DFT results

Cu2PtNiAl4 (P4/mmm) by MACE-MPA-0 (machine-learned potential) → atomic volume 13.1 A^3/atom
AlZnMg6 (P-6m2), neutral V_Zn, 48-site supercell by r2SCAN meta-GGA → mean outward relaxation of the nearest neighbours around the defect 0.024 angstrom, maximum change in position of a host atom 0.059 angstrom
L12 Ru3Nb, Ta_Nb, site fraction 1/8 by TM (remark: doubtful: it includes the strain energy of another functional's geometry) → energy of substitution -0.18 eV
WV3TiTa (R3m) by DFT (PBEsol) → theoretical band gap Eg 0.00 eV
HfNb2Ga2 (P4/mbm), (100) surface, 17.5 Å film by r2SCAN meta-GGA → near-Fermi-level density of states (DOS, window half-width ≈ 0.2 eV) 0.800 states/eV per atom
Ge5Si3C6 (Cm) by HSE06 hybrid DFT → near-Fermi-level density of states (DOS, window half-width ≈ 0.4 eV) 0.091 states/eV per atom
Ba2NCl (R-3m), O substituting for Cl, 25% O by r2SCAN+D3(BJ)-ATM → M_tot per cell 1 μ_B, largest single-site spin moment (m_max) 0.796 μ_B
ZnRh2Y2 (Immm), (1 0 0) surface, 10.2 Å thick film by HISS (remark: doubtful: it includes the strain energy of another functional's geometry) → specific surface energy 1.43 J/m^2
Ti6NiAg3Al2 (I4mm) by GAM → theoretical band gap Eg 0.00 eV
Al6Cu2Ni3Co (Amm2), Pb_Al (next to 6 Al, 2 Cu and 6 Ni), site fraction 1/12 by r2SCAN meta-GGA → lattice parameter along the a axis 2.901 angstrom, b-axis lattice constant 5.960 angstrom, cell parameter along the c axis 17.33 angstrom, ⟨dNN⟩ (dopant site, 14-fold coordination) 2.790 angstrom, lattice volume change on a per-atom basis 3.986 %
Y3Cu4Si2 (C2/m) by r2SCAN+SOC → ΔHf -0.56 eV per atom
Mo6Ni7 (R-3m), (10-11) surface, 8.0 Å film by HSE06 hybrid DFT → theoretical band gap Eg 0.00 eV
Zn4VTi (P4/mmm), (1 1 0) surface, 3.8 Å thick film by DFT (PBEsol) → theoretical band gap Eg 0.00 eV
Al3RhSc3Si2 (P-62m), (10-10) surface, 17.1 Å thick film by vdW-DF3-opt2 (remark: doubtful: it includes the strain energy of another functional's geometry) → specific surface energy 1.69 J/m^2
Al2In3PSb4 (Cm) by r2SCAN meta-GGA → hole effective mass mh* harmonically averaged over directions 0.120 mₑ
Ga2AlAs3 (R3), Si substituting for Al (site 1 of 2), 1 in 8 by DFT (PBEsol) (remark: doubtful) → energy of substitution 1.49 eV